rev-vdW-DF2 predicts that CaVI4 (P2/m) has a bulk modulus of 17 GPa.
PET-MAD-S 1.6+D3(BJ) (machine-learned potential) predicts that GaTaO4 (P1) has a bulk modulus of 175 GPa.